DFT results

formula	symmetry	system	method	remark	result
TiNb2Mo3	Cmm2	(010) surface, 9.0 Å film	LDA	-	DOS near EF (about ±0.2 eV) 1.179 states/eV per atom
double perovskite MgLa2GeO6	-	Ba-on-La substitution (BaLa), 1/6 substitution	PBEsol	doubtful: the moment doesn't fit the electron count, so bands are partly filled on this k-mesh	total magnetization of the cell 0.866 Bohr magnetons; maximum local spin moment 0.142 Bohr magnetons
wurtzite zinc selenide	P6_3mc	Re-on-Zn substitution (ReZn), 1/24 substitution	PBEsol	-	substitutional energy 5.16 eV
(010)-oriented MgAu3Zn4 surface	C2/m	7.3 Å thick film	BEEF-vdW	-	electron work function 4.20 eV
La2Ru5Si4	Fmmm	neutral H interstitial, 33-atom cell	PBEsol	doubtful: the average over energy may be far from the value at the Fermi level itself, and can even change the other way	DOS near EF (about ±0.4 eV) 0.353 states/eV per atom
Ag5InF8	I-4	neutral F self-interstitial (F_i), 28-atom supercell, referenced to the pure elements	SevenNet-0 (machine-learned potential)	-	E_f -0.98 eV
BaCuAs	P-6m2	-	PBEsol	-	volume 24.1 Å³ per atom
(10-11)-oriented BaCa2Mg2Sn2 surface	R-3m	13.0 Å thick film	mBEEF	doubtful: it includes the strain energy of another functional's geometry	surface energy γ 0.73 J m-2
Ba2TlNbO6	R-3	Rb-on-Ba substitution (RbBa), 1/8 substitution	PBEsol	doubtful	total magnetization of the cell 0.997 Bohr magnetons
(001)-oriented KLiO surface	Cmce	6.4 Å thick film	r2SCAN+D3(BJ)-ATM	-	surface energy γ 1.01 J m-2
HfGe2	Cmcm	neutral Ge-on-Hf antisite, 30-atom cell	rev-vdW-DF2	-	DOS near EF (about ±0.4 eV) 0.273 states/eV per atom
(010)-oriented CaSn2Se3 surface	C2/m	6.3 Å thick film	r2SCAN	-	electron work function 4.76 eV
La2BiO2	I4/mmm	S-on-O substitution (SO), 1/10 substitution	r2SCAN	-	cell length a 4.139 Å; lattice parameter c 14.32 Å; average bond length at the dopant site (4 nearest neighbors) 2.647 Å; relative variation of the volume per atom 3.723 %
Au8Sn	I4/mmm	-	PBEsol	-	DOS near EF (about ±0.4 eV) 0.331 states/eV per atom
(100)-oriented La3Cu2Sn2 surface	Immm	4.4 Å thick film	r2SCAN+D3(BJ)-ATM	doubtful: it includes the strain energy of another functional's geometry	surface energy γ 1.14 J m-2
(001)-oriented MnSe2O5 surface	C2/c	5.1 Å thick film	PBEsol	-	VBM depth below vacuum 4.43 eV
ZrS2I2	P-1	neutral I vacancy (site 2 of 2), 30-atom cell	r2SCAN+rVV10	-	total magnetization of the cell 1 Bohr magnetons; maximum local spin moment 0.313 Bohr magnetons
CaOF	C2/m	-	r2SCAN+D3(BJ)	-	formation energy -3.25 eV per atom
hcp yttrium	P6_3/mmc	-	HSE06	-	DOS near EF (about ±0.4 eV) 1.423 states/eV per atom
TiGeO4	Cmmm	Ga-on-Ge substitution (GaGe), 1/4 substitution	HSE06	doubtful: it includes the strain energy of another functional's geometry	substitutional energy 2.01 eV
MgY2ScC	P4/mmm	neutral Mg on the Y site (MgY), supercell size: 40 atoms	HISS	-	DOS near EF (about ±0.4 eV) 0.572 states/eV per atom
(001)-oriented cadmium telluride surface	Pnma	15.3 Å thick film	HSE06	-	mean nearest-neighbour distance 2.805 Å; geometric slab thickness excluding atomic radii 13.82 Å; shortest interatomic distance 2.714 Å
MgRh2Al	Fm-3m	-	r2SCAN	-	DOS near EF (about ±0.4 eV) 0.281 states/eV per atom
Mg3Cd3S5Se	Pm	neutral vacancy on the Cd sublattice (VCd) (next to 3 S and 1 Se), supercell size: 24 atoms	PBEsol+D3(BJ)	doubtful: the moment doesn't fit the electron count, so bands are partly filled on this k-mesh	total magnetization of the cell 0.889 Bohr magnetons; maximum local spin moment 0.163 Bohr magnetons